1. tantalum hemicarbide (space group P3̄m1), nitrogen trapped by the tantalum vacancy, N surrounded by 5 Ta and 1 C, with matrix C pushed off the regular sites: r²SCAN+rVV10 on rescaled r²SCAN geometries (remark: not checked against measurements) interstitial N–vacancy binding energy without zero-point correction (positive = attractive) 1.26 eV, Eb(N–vacancy) for interstitial N (positive = bound, incl. r²SCAN ZPE) 1.26 eV